Calculated properties

1. monoclinic BeCaNaCl5 (space group #15): r2SCAN with spin–orbit coupling VB spin splitting 0.00 meV, valence-band linear Rashba/Dresselhaus spin-splitting coefficient 0.00 eV Å, spin splitting Δ_CB 0.00 meV, conduction-band spin-splitting constant α 0.00 eV Å
2. orthorhombic InCoSc4 (space group #71): DFT-r2SCAN max. atomic-sphere spin moment m_s 0.21 μ_B
3. K2Th2PuTe6 (space group C2/m): r2SCAN+rVV10 Fermi-level DOS projected onto Th 6d orbitals (per eV per Th atom) 0.38, Fermi-level DOS projected onto Th 5f orbitals (per eV per Th atom) 0.10, Fermi-level DOS projected onto Pu 6d orbitals (per eV per Pu atom) 0.25, Fermi-level DOS projected onto Pu 5f orbitals (per eV per Pu atom) 3.70, Fermi-level DOS projected onto Te 5s orbitals (per eV per Te atom) 0.002, Fermi-level DOS projected onto Te 5p orbitals (per eV per Te atom) 0.034
4. Ba6TeSe5 (space group C2/m): DFT-HSE06 theoretical E_g 2.65 eV
5. Ti2NiIr9 (space group P4/mmm): DFT-r2SCAN DOS at the Fermi level (SOC included) 0.86 per eV per atom, cohesive energy including spin-orbit coupling 6.44 eV per atom
6. monoclinic Pt8Fe2Mo (space group #12): DFT-r2SCAN net magnetization 0.75 μB per atom
7. ZnInAlS4 (space group I-4): DFT-r2SCAN bulk-to-shear modulus ratio 1.81, speed of longitudinal sound waves 4.72 km s⁻¹, transverse speed of sound 2.66 km s⁻¹, mean sound velocity v_m 2.96 km s⁻¹, T_Debye 311 K, minimum lattice thermal conductivity κ_min 0.70 W/m-K
8. ScTi3Ga3 (space group P63/m): DFT-r2SCAN optical absorption per unit volume of a small spherical particle in water between 400 and 700 nm 13 μm²/μm³, optical absorption per unit volume of a small spherical particle in water between 700 and 1350 nm 4.6 μm²/μm³
9. hexagonal GaPt2Mg4Si (space group #187): DFT-r2SCAN (remark: metallic, and in good metals electrons carry most of the heat) Wiedemann–Franz electronic thermal conductivity at 300 K 97 W/m-K, bulk-to-shear modulus ratio 1.59, speed of longitudinal sound waves 5.19 km s⁻¹, transverse speed of sound 3.04 km s⁻¹, mean sound velocity v_m 3.37 km s⁻¹, T_Debye 388 K, minimum lattice thermal conductivity κ_min 0.94 W/m-K
10. monoclinic CdHg2S3 (space group #9): DFT-HSE06 theoretical E_g 0.95 eV
11. monoclinic MnZnLa2O6 (space group #14): r2SCAN+U paramagnetic Curie temperature θ_p -8.8 K
12. KCaCrBr6 (space group P-31c): r2SCAN+U+rVV10 formation energy per atom -1.62 eV per atom
13. monoclinic Ga11PdMg17 (space group #8): DFT-r2SCAN electric field gradient V_zz at Pd -2.32 ×10²¹ V/m², asymmetry parameter of the electric field gradient at Pd 0.82, Pd NQCC (absolute value) 37.0 MHz, highest Pd NQR frequency 10.1 MHz
14. monoclinic Pt2LaSb2 (space group #11): DFT-r2SCAN electric field gradient V_zz at La -3.87 ×10²¹ V/m², asymmetry parameter of the electric field gradient at La 0.81, La NQCC (absolute value) 19.3 MHz, highest La NQR frequency 3.84 MHz
15. orthorhombic Ni3Y6La (space group #36): DFT-r2SCAN Fermi-level DOS projected onto La 5d orbitals (per eV per La atom) 0.77, Fermi-level DOS projected onto La 4f orbitals (per eV per La atom) 0.12, Fermi-level DOS projected onto Y 4d orbitals (per eV per Y atom) 0.75, Fermi-level DOS projected onto Ni 3d orbitals (per eV per Ni atom) 0.30
16. orthorhombic BiFe2Y6 (space group #71): DFT-r2SCAN DOS at the Fermi level (SOC included) 0.62 per eV per atom